Calculated properties

Ca3Ir2Si4 (C2/m) | r2SCAN | mean interband ε″ (800–2500 nm) 23
Nb₂IrB₂ (Immm) | r2SCAN | mean interband ε″ (800–2500 nm) 45
CrFeRh (I4mm) | r2SCAN | mean interband ε″ (800–2500 nm) 41
NaSn₂Sb₂ (R3̄m) | r2SCAN+rVV10 | mean interband ε″ (800–2500 nm) 12
Ta₂NiPd₆ (Fmmm) | r2SCAN | mean interband ε″ (800–2500 nm) 42
ErB2C2 (P4/mbm) | r2SCAN | mean interband ε″ (800–2500 nm) 8.2
Ni₂MnIrO₈ (Cmmm) | r2SCAN+U | mean interband ε″ (800–2500 nm) 15
Mg3Pt5 (Pbam) | r2SCAN | mean interband ε″ (800–2500 nm) 50
Ca₃Ag₂Si₄ (C2/m) | r2SCAN | mean interband ε″ (800–2500 nm) 12
Ti₂Ni₃Zn₂ (R3̄m) | r2SCAN | mean interband ε″ (800–2500 nm) 38
RuPdPt₂ (P4/mmm) | r2SCAN | mean interband ε″ (800–2500 nm) 96
In₄SbSe₃ (I4/mmm) | r2SCAN+rVV10 | mean interband ε″ (800–2500 nm) 9.1